Computed values

With DD-PBE0 on HSE06 geometries, we obtain for the Co_i defect in monoclinic hafnium oxide in P21/c, no. 14 (charge +2, spin 1/2, about Ci symmetry, nucleus: Hf with 7 O at 2.02 to 2.27 Å, 4.69 Å from the atom with the most spin, mean of 2 alike) (remark: hardly checked against measurements for such a metal; the isotropic part lacks core polarization) an isotropic ¹⁷⁷Hf hyperfine coupling a of 2.91 MHz and an axial ¹⁷⁷Hf hyperfine coupling b (A∥ = a + 2b) of 0.46 MHz.